First-principles data

Compound  Symmetry  Method  Hole mass (harmonic mean over directions) [m_e]
NaO  Immm  r2SCAN+D3(BJ)  2.788